Relaxed structures from a DFT study of one Sr atom on free-standing monolayer InSe with one Se vacancy in the upper face

They can include metastable forms and reference structures, such as a clean host or a free molecule. Learned potentials proposed many of the starting structures, and made any amorphous part.

A slab (In32Se31Sr), relaxed in r2SCAN+rVV10:
64
Lattice="16.0297 0 0 -8.0149 13.8821 0 0 0 19" pbc="T T F"
Se 5.982 10.341 6.248
Se 7.93 13.831 6.245
Se 11.95 0.013 6.255
Se -2.001 3.563 6.261
Se -5.928 10.365 6.251
Se 7.943 0.011 6.444
Se 9.983 3.475 6.404
Se -3.995 6.947 6.381
Se 0.009 6.942 6.411
Se 3.978 6.874 6.44
Se 8.001 6.907 6.401
Se -1.999 10.421 6.41
Se 1.988 10.404 6.363
Se 1.953 3.405 6.497
Se 5.954 3.438 6.456
Se -4.09 13.873 6.495
In 13.973 1.212 7.509
In 8.036 11.486 7.501
In 4.039 11.586 7.508
In 10.01 1.138 7.619
In 12.039 4.619 7.616
In 5.989 8.099 7.614
In 10.019 8.117 7.612
In 1.82 1.05 7.75
In -0.047 4.625 7.702
In 7.97 4.601 7.691
In -1.996 8.103 7.668
In 2.001 8.107 7.673
In -4.036 11.529 7.697
In 0.005 11.562 7.674
In 5.931 1.136 7.756
In 3.949 4.57 7.756
In 14.432 1.462 10.264
In 4.102 11.624 10.292
In 8.472 11.772 10.254
In 9.996 1.209 10.413
In 12.009 4.658 10.401
In 6.043 8.051 10.407
In 10.035 8.075 10.398
In 1.311 0.765 10.507
In 5.878 1.127 10.546
In 3.915 4.534 10.545
In 7.951 4.59 10.478
In 0.013 4.674 10.507
In -1.974 8.119 10.457
In 2.05 8.147 10.457
In -3.969 11.56 10.502
In 0.062 11.588 10.457
Se 12.255 0.111 11.525
Se 6.218 10.551 11.522
Se 8.031 0.02 11.73
Se 1.896 3.304 11.712
Se 10.018 3.485 11.718
Se 8.026 6.934 11.714
Se -3.997 6.952 11.698
Se 4.032 6.95 11.73
Se 2.155 10.503 11.689
Se -4.218 13.876 11.708
Se 5.973 3.45 11.811
Se -2.059 3.608 11.773
Se 0.053 7.011 11.752
Se -5.929 10.301 11.768
Se -1.924 10.429 11.751
Sr 6.824 13.185 12.755

A slab (In32Se31Sr), relaxed in r2SCAN+rVV10:
64
Lattice="16.0297 0 0 -8.0149 13.8821 0 0 0 19" pbc="T T F"
Se -5.827 10.287 6.112
Se 5.892 10.292 6.159
Se -7.909 13.845 6.203
Se 4.058 0.026 6.423
Se 1.995 3.454 6.445
Se 0.008 6.946 6.449
Se 3.972 6.883 6.434
Se -1.962 10.425 6.44
Se 6.05 3.447 6.479
Se 10.083 3.418 6.537
Se -1.958 3.467 6.478
Se -3.968 6.894 6.483
Se 8.055 6.887 6.45
Se 2.02 10.425 6.488
Se 4.092 13.862 6.481
Se 8.096 0.028 6.566
In 8.079 11.379 7.237
In 6.003 8.088 7.595
In 10.054 8.144 7.647
In -4.041 11.559 7.605
In 1.989 1.107 7.723
In 14.219 1.087 7.651
In 4.001 4.574 7.714
In -1.981 8.112 7.721
In 2.005 8.092 7.723
In 4.109 11.521 7.684
In 6.023 1.142 7.77
In 10.152 1.115 7.821
In 0.034 4.639 7.758
In 8.056 4.585 7.755
In 12.088 4.6 7.793
In 0.013 11.563 7.762
In 7.63 11.819 9.922
In 14.707 0.965 10.398
In 6.004 7.993 10.39
In -4.168 11.675 10.403
In 4.003 4.598 10.492
In 8.068 4.572 10.54
In 1.983 8.134 10.509
In -2.044 8.182 10.505
In 9.94 8.233 10.45
In 4.042 11.549 10.5
In -0.06 11.605 10.537
In 10.18 1.143 10.629
In 1.621 1.233 10.557
In 5.958 1.177 10.561
In 12.089 4.638 10.575
In -0.011 4.709 10.553
Se 9.664 10.7 11.546
Se 3.798 0.078 11.711
Se -1.943 3.413 11.749
Se 4.001 6.93 11.728
Se 8.02 6.943 11.727
Se 11.948 7.049 11.745
Se -2.164 10.524 11.74
Se 8.049 0.036 11.809
Se 6.019 3.491 11.82
Se 2.003 3.551 11.819
Se -0.041 7.047 11.81
Se 5.895 10.211 11.827
Se 1.981 10.47 11.778
Se 4.419 13.868 11.77
Se 10.085 3.465 11.867
Sr 7.211 12.585 12.887

A slab (In32Se31Sr), relaxed in r2SCAN+rVV10:
64
Lattice="16.0297 0 0 -8.0149 13.8821 0 0 0 19" pbc="T T F"
Se -3.798 13.807 6.084
Se -7.804 13.87 6.122
Se 2.045 3.617 6.216
Se -1.972 3.449 6.336
Se 10.056 10.341 6.318
Se 6.061 3.498 6.392
Se -0.002 6.908 6.428
Se 4.051 7.027 6.427
Se -1.973 10.356 6.384
Se 5.966 10.47 6.41
Se 10.045 3.44 6.505
Se 12.025 6.859 6.505
Se 8.009 6.967 6.481
Se 2.016 10.413 6.495
Se 0.089 13.867 6.457
Se 4.044 13.875 6.488
In 2.272 1.214 7.364
In 14.248 1.085 7.521
In -3.993 11.604 7.534
In 8.086 11.633 7.529
In 6.01 1.133 7.587
In 4.022 4.664 7.606
In 12.11 4.525 7.74
In 0.03 4.554 7.653
In 8.032 4.637 7.725
In -1.988 8.073 7.705
In 1.99 8.068 7.703
In 10.043 8.111 7.718
In 6.027 8.197 7.716
In -0.025 11.547 7.713
In 10.07 1.132 7.785
In 4.008 11.587 7.785
In 15.238 0.884 10.078
In 1.96 1.357 10.134
In -4.147 11.633 10.329
In 7.758 11.882 10.311
In 5.837 1.165 10.37
In 4.05 4.712 10.392
In 12.102 4.395 10.54
In -0.012 4.486 10.469
In 8.024 4.652 10.508
In 1.898 7.998 10.482
In -2.069 8.051 10.481
In 9.975 8.147 10.504
In 5.992 8.17 10.52
In -0.155 11.534 10.494
In 9.866 1.131 10.568
In 3.785 11.554 10.582
Se 3.771 0.061 11.593
Se 9.8 10.597 11.59
Se 14.149 2.929 11.651
Se 2.11 3.523 11.68
Se 5.987 3.47 11.687
Se 11.982 6.824 11.717
Se -2.215 10.403 11.699
Se -0.242 13.876 11.719
Se 9.996 3.453 11.825
Se -0.104 6.812 11.755
Se 3.994 6.99 11.756
Se 7.979 6.985 11.792
Se 1.802 10.279 11.778
Se 5.931 10.55 11.859
Se 3.443 13.645 12.122
Sr 6.154 13.556 12.916

A slab (In32Se31Sr), relaxed in r2SCAN+rVV10:
64
Lattice="16.0297 0 0 -8.0149 13.8821 0 0 0 19" pbc="T T F"
Sr 6.09 12.722 5.954
Se 2.031 3.544 7.328
Se 13.985 3.498 7.405
Se -3.94 13.842 7.361
Se 6.025 3.493 7.475
Se 10.016 3.486 7.497
Se -0.006 6.942 7.474
Se 4.039 6.989 7.506
Se 8.009 7.001 7.528
Se 11.967 6.984 7.534
Se -2.016 10.41 7.502
Se 2.041 10.418 7.541
Se 0.034 13.865 7.48
Se 0.033 0.151 7.589
Se 9.96 10.503 7.599
Se 3.975 13.866 7.584
Se 6.039 10.463 7.784
In 6.002 1.144 8.704
In 0.011 4.583 8.684
In 3.979 4.632 8.726
In 9.925 1.224 8.83
In 2.285 1.328 8.83
In 12.042 4.648 8.775
In 8.011 4.66 8.769
In -2.005 8.094 8.773
In 1.987 8.074 8.785
In -3.986 11.627 8.816
In -0.015 11.551 8.783
In 6.012 7.989 8.93
In 9.997 8.168 8.855
In 13.989 1.327 9.006
In 3.909 11.574 9.017
In 8.124 11.742 9.091
In 6.009 1.142 11.493
In -0.009 4.43 11.482
In 3.947 4.535 11.524
In 1.97 0.765 11.623
In 10.005 1.138 11.615
In 12.066 4.544 11.57
In 8.012 4.678 11.555
In -2.005 8.024 11.553
In 1.965 8.005 11.571
In 9.971 8.229 11.647
In -0.022 11.514 11.574
In -4.01 11.572 11.627
In 6.006 8.182 11.717
In 14.096 0.701 11.832
In 3.97 11.534 11.817
In 8.071 12.462 11.797
Se 1.976 3.254 12.736
Se 14.05 3.262 12.783
Se 6.013 3.46 12.765
Se 9.998 3.479 12.819
Se -0.027 6.763 12.768
Se 3.978 6.865 12.823
Se 11.994 6.909 12.8
Se -2.006 10.328 12.834
Se 9.918 10.581 12.842
Se -0.034 13.85 12.795
Se 8.017 6.954 12.893
Se 1.916 10.291 12.891
Se 6.106 10.52 12.866
Se -3.847 13.86 12.914
Se 3.811 13.842 13.046

A slab (In32Se31Sr), relaxed in r2SCAN+rVV10:
64
Lattice="16.0297 0 0 -8.0149 13.8821 0 0 0 19" pbc="T T F"
Sr 5.991 12.723 5.918
Se -1.993 3.479 7.539
Se 5.916 10.312 7.522
Se -5.984 10.402 7.513
Se 7.954 0.016 7.626
Se 5.96 3.442 7.622
Se 10.001 3.467 7.589
Se -3.994 6.939 7.577
Se 0.005 6.914 7.608
Se 3.988 6.882 7.623
Se 8.003 6.926 7.586
Se -2.024 10.429 7.606
Se 1.989 10.407 7.589
Se 3.89 13.863 7.557
Se 1.954 3.402 7.696
Se 7.925 13.812 7.712
Se -4.093 13.875 7.694
In 12.047 4.619 8.841
In 10.031 8.119 8.831
In 5.939 1.145 8.944
In 9.899 1.206 8.929
In -0.044 4.612 8.948
In 3.961 4.574 8.945
In 7.976 4.606 8.867
In 5.993 7.977 8.92
In -1.993 8.104 8.868
In 1.989 8.082 8.881
In -4.049 11.535 8.938
In 3.956 11.533 8.919
In -0.024 11.566 8.883
In 8.039 11.365 9.043
In 1.964 1.134 9.097
In 13.906 1.254 9.061
In 12.046 4.641 11.629
In 10.04 8.117 11.619
In 5.898 1.133 11.736
In 10.118 1.164 11.718
In 3.93 4.556 11.736
In 7.972 4.602 11.653
In -1.962 8.128 11.655
In 2.056 8.15 11.664
In 6.065 8.188 11.709
In -3.997 11.561 11.746
In 0.065 11.595 11.665
In 4.172 11.662 11.701
In 1.326 0.78 11.815
In 0.003 4.655 11.756
In 14.473 1.333 11.887
In 8.38 11.867 11.864
Se 3.835 0.011 12.925
Se 8.038 0.029 12.915
Se 12.231 0.103 12.897
Se 1.935 3.341 12.935
Se 10.022 3.503 12.903
Se 8.042 6.933 12.893
Se -3.987 6.959 12.872
Se 0.059 7.021 12.945
Se 4.044 6.96 12.912
Se -1.918 10.434 12.941
Se 2.127 10.489 12.9
Se 6.202 10.539 12.897
Se 5.994 3.464 12.975
Se -2.051 3.668 13.082
Se -5.875 10.276 13.074

A slab (In32Se31Sr), relaxed in r2SCAN+rVV10:
64
Lattice="16.0297 0 0 -8.0149 13.8821 0 0 0 19" pbc="T T F"
Se 3.932 0.048 5.85
Se 1.927 3.526 5.84
Se 13.965 3.547 5.836
Se 7.961 13.838 5.762
Se 7.969 0.043 5.948
Se -0.056 6.995 5.895
Se 11.921 6.965 5.946
Se -2.052 10.421 5.85
Se 1.968 10.43 5.912
Se 9.813 10.422 5.889
Se 3.966 13.86 5.947
Se 5.958 3.466 5.952
Se 9.955 3.457 5.961
Se 7.944 6.925 6.019
Se 3.962 6.964 5.967
Se 6.022 10.43 5.984
In -4.153 11.557 6.957
In 1.857 1.174 7.096
In 14.065 1.185 7.053
In -0.061 4.666 7.139
In -2.076 8.123 7.147
In -0.054 11.58 7.135
In 5.912 1.139 7.192
In 10.01 1.141 7.229
In 3.917 4.618 7.172
In 11.978 4.629 7.18
In 1.945 8.127 7.2
In 9.935 8.177 7.214
In 4.005 11.533 7.208
In 7.955 4.603 7.254
In 5.95 8.152 7.257
In 7.947 11.698 7.52
In -4.203 11.556 9.725
In 14.351 1.248 9.849
In 1.412 1.18 9.886
In 3.895 4.56 9.949
In -0.063 4.717 9.939
In -2.095 8.069 9.935
In -0.014 11.622 9.909
In 5.888 1.132 9.987
In 10.104 1.123 10.021
In 7.957 4.557 10.039
In 11.984 4.582 9.965
In 1.947 8.129 9.99
In 5.925 8.058 10.045
In 9.952 8.054 10.015
In 3.993 11.485 10
Sr 7.791 12.064 10.903
Se 12.304 0 11.146
Se -2.121 10.495 11.085
Se -4.346 13.854 11.085
Se 7.972 0.015 11.236
Se 1.868 3.439 11.207
Se 14.016 3.482 11.225
Se 3.886 6.85 11.248
Se 5.899 3.423 11.279
Se 10.007 3.428 11.298
Se 7.96 6.888 11.3
Se 11.982 6.897 11.257
Se -0.086 7.006 11.26
Se 1.893 10.457 11.263
Se -5.874 10.339 11.399
Se 5.663 10.183 11.534
In -3.868 11.61 13.238

A slab (In32Se31Sr), relaxed in r2SCAN+rVV10:
64
Lattice="16.0297 0 0 -8.0149 13.8821 0 0 0 19" pbc="T T F"
Se -2.059 3.574 5.793
Se 1.929 3.579 5.796
Se -0.036 7.039 5.829
Se -2.079 10.499 5.838
Se 7.941 13.869 5.76
Se 11.974 0.023 5.922
Se 3.916 0.056 5.875
Se 5.943 3.493 5.924
Se 9.943 3.484 5.926
Se 3.965 7.015 5.941
Se 7.917 6.953 5.946
Se 11.92 6.999 5.886
Se 1.967 10.483 5.906
Se 9.837 10.495 5.899
Se 7.95 0.077 5.961
Se 6.045 10.49 6.001
In 1.837 1.231 7.051
In 14.048 1.226 7.062
In -0.065 4.715 7.088
In 3.914 4.666 7.144
In 11.977 4.662 7.109
In -2.064 8.17 7.051
In 9.912 8.204 7.122
In -4.152 11.594 7.069
In -0.067 11.609 7.137
In 5.888 1.181 7.196
In 10.006 1.174 7.215
In 7.942 4.642 7.208
In 1.944 8.172 7.173
In 5.956 8.193 7.232
In 4.008 11.588 7.199
In 7.97 11.752 7.548
In 1.469 1.254 9.838
In -2.032 8.16 9.825
In 14.403 1.251 9.85
In 11.995 4.531 9.894
In 3.896 4.619 9.924
In -0.066 4.767 9.89
In 9.883 8.079 9.905
In -4.167 11.611 9.854
In 0.001 11.649 9.918
In 10.085 1.144 10.007
In 5.814 1.156 9.986
In 7.939 4.578 9.994
In 5.936 8.109 10.022
In 1.958 8.181 9.965
In 4.022 11.552 9.989
Sr 7.911 12.128 10.959
Se 3.593 0.042 11.107
Se 12.295 0.059 11.138
Se 11.992 6.94 11.1
Se -2.093 10.494 11.132
Se 7.94 0.054 11.212
Se -2.001 3.52 11.19
Se 1.861 3.513 11.179
Se 3.895 6.909 11.227
Se -0.094 7.057 11.216
Se 5.888 3.465 11.254
Se 10.001 3.47 11.261
Se 7.959 6.902 11.268
Se 1.927 10.498 11.254
Se -5.866 10.257 11.404
Se 5.731 10.258 11.487
In -3.831 9.11 13.24

A slab (In32Se31Sr), relaxed in r2SCAN+rVV10:
64
Lattice="16.0297 0 0 -8.0149 13.8821 0 0 0 19" pbc="T T F"
Se -2.05 3.709 6.129
Se 3.782 13.811 6.127
Se 15.971 0.045 6.261
Se 7.918 0.001 6.493
Se 1.997 3.442 6.51
Se 9.952 3.515 6.48
Se -4.053 7.033 6.496
Se 0.013 6.962 6.489
Se -2.018 10.424 6.509
Se 1.997 10.399 6.492
Se 6.039 10.446 6.52
Se 5.96 3.483 6.564
Se 4.035 6.934 6.62
Se 7.984 6.99 6.567
Se -6.03 10.473 6.567
Se -4.063 13.876 6.563
In 13.786 1.3 7.224
In 10.002 1.137 7.637
In 12.034 4.66 7.638
In -0.071 4.595 7.656
In 4.002 11.659 7.661
In 1.847 1.103 7.779
In 5.947 1.156 7.818
In 7.966 4.661 7.803
In -2 8.11 7.762
In 1.992 8.11 7.798
In 9.992 8.164 7.823
In -4.002 11.572 7.848
In -0.006 11.568 7.761
In 7.991 11.75 7.782
In 3.942 4.595 7.853
In 6.012 8.18 7.857
In 14.269 0.995 9.908
In 10.031 1.191 10.437
In 12 4.602 10.438
In -0.002 4.509 10.461
In -1.938 8.041 10.547
In 0.08 11.543 10.546
In 4.104 11.632 10.467
In 1.791 0.669 10.585
In 6.019 1.127 10.598
In 7.951 4.668 10.588
In 2.045 8.073 10.573
In 10.049 8.114 10.603
In -3.896 11.504 10.643
In 8.323 12.02 10.585
In 3.942 4.513 10.653
In 6.08 8.218 10.657
Se 12.114 0.092 11.684
Se 13.996 3.329 11.665
Se 1.854 3.149 11.775
Se 10.011 3.476 11.756
Se 0.056 6.812 11.789
Se -3.956 6.87 11.794
Se 4.046 6.92 11.849
Se 2.138 10.425 11.79
Se 6.214 10.707 11.775
Se 0.088 13.876 11.792
Se 6.002 3.442 11.901
Se 8.037 6.968 11.904
Se -1.863 10.33 11.868
Se -5.934 10.393 11.889
Se -3.939 13.825 11.89
Sr 14.859 0.67 12.873

A slab (In32Se31Sr), relaxed in r2SCAN+rVV10:
64
Lattice="16.0297 0 0 -8.0149 13.8821 0 0 0 19" pbc="T T F"
Sr 7.989 11.508 5.584
Se -0.026 0.368 6.449
Se 3.968 0.004 6.878
Se 12.009 0.003 6.875
Se 1.993 3.518 6.917
Se 5.976 3.478 6.949
Se 10.002 3.479 6.949
Se 13.986 3.516 6.916
Se 3.972 6.947 6.922
Se 7.989 6.91 6.902
Se 12.008 6.946 6.921
Se -0.026 6.99 6.948
Se -2.01 10.415 6.877
Se 1.959 10.415 6.877
Se 7.989 0.013 7.004
Se 6.029 10.429 7.413
Se 9.953 10.426 7.408
In 1.878 1.124 8.119
In 14.098 1.123 8.118
In 5.934 1.163 8.216
In 10.045 1.163 8.216
In -0.026 4.649 8.184
In 3.959 4.638 8.222
In 7.989 4.6 8.228
In 12.021 4.638 8.221
In -2.042 8.132 8.214
In 1.99 8.132 8.214
In -0.025 11.541 8.21
In -3.895 11.641 8.24
In 3.843 11.642 8.239
In 9.994 7.949 8.275
In 5.985 7.951 8.276
In 7.996 11.791 9.581
In 14.499 1.038 10.948
In 1.483 1.041 10.95
In 5.856 1.149 11.008
In 10.125 1.149 11.007
In 3.943 4.608 11.008
In 7.99 4.584 11.029
In 12.039 4.606 11.006
In -0.024 4.678 10.967
In 6.011 7.985 11.048
In 9.971 7.982 11.047
In -2.052 8.149 11.011
In 2.002 8.149 11.011
In -3.996 11.624 11.002
In -0.024 11.553 11.009
In 3.946 11.625 11.002
Se 6.174 10.509 11.79
Se 9.81 10.504 11.797
Se 7.99 0.03 12.188
Se 3.71 0.057 12.195
Se 12.272 0.058 12.194
Se 1.924 3.411 12.196
Se 14.058 3.409 12.193
Se -0.025 6.994 12.249
Se 5.956 3.454 12.284
Se 10.025 3.454 12.284
Se 3.954 6.93 12.315
Se 12.028 6.928 12.315
Se -2.039 10.449 12.327
Se 1.99 10.449 12.328
Se 7.99 6.868 12.381
In 7.991 12.126 13.416
